Computed values

Within HSE06, Cs_K in KTlTe5 (Cm) (1 in 4) is found to have a computed maximum bandgap in the neighbourhood of the Fermi energy of 0.688 eV and a computed energy gap between occupied and unoccupied states of 0.688 eV. Ti_Al⁰ (next to 3 Al, 12 Co and 1 Ti) in TiNbCo8Al2 (P3m1) (36-atom cell, from the pure elements) was studied in BEEF-vdW (remark: doubtful: it includes the strain energy of another functional's geometry), where its energy of formation equals -0.39 eV. Within r2SCAN, the Ti5In (10-10) surface (P-62m) (4.4 Å film) is found to have a D(E) averaged from about 0.2 eV below to about 0.2 eV above EF of 2.373 states/eV per atom. The (001) surface of michenerite (PdBiTe) (6.6 Å film) was studied in vdW-DF3-opt1, where its EA equals 4.45 eV. Pt2ZnSi2 (C2/m) was studied in PET-OMat-S (machine-learned potential), where its formation energy per atom equals -0.51 eV per atom. Within rVV10, Zr3TiTe8 (R-3m) is found to have a single-crystal elastic constant C44 of 4.16 GPa and a ν_VRH of 0.322. Within PBEsol, S_O (site 5 of 6) in MgZnSnO4 (Cm) (1 in 16) is found to have a computed maximum bandgap in the neighbourhood of the Fermi energy of 0.452 eV and a computed energy gap between occupied and unoccupied states of 0.000 eV. U3O8 (P-62m) was studied in HSE06, where its computed energy gap between occupied and unoccupied states equals 0.000 eV and its highest spin moment of any atom equals 0.585 μ_B. A nanosheet of MgTe (R-3m) (1 layer) was studied in r²SCAN+D3(BJ), where its cleaving energy equals 0.21 J/m2. Within TM, Ag3Br5 (C2/m) is found to have a D(E) averaged from about 0.4 eV below to about 0.4 eV above EF of 0.434 states/eV per atom. Pb_In (next to 4 In and 2 Se) in In2Se (C2/m) (1 in 16) was studied in OFR2, where its D(E) averaged from about 0.4 eV below to about 0.4 eV above EF equals 0.234 states/eV per atom. Within PET-OMAD-S (machine-learned potential), SrAu2SiSe4 (I222) (remark: doubtful: it relaxed to a cell whose proportions differ from the given one's by over 8%) is found to have a volume per atom of 25.2 Å^3/atom.